We ran PBEsol+SOC on orthorhombic Cu₃Li₂Ni₃ (No. 69) (remark: doubtful: it includes the strain energy of another functional's geometry) and found that its enthalpy of mixing ΔH_mix from the Pm3̄m end members LiCu₃ and LiNi₃ is 3.973 meV per atom.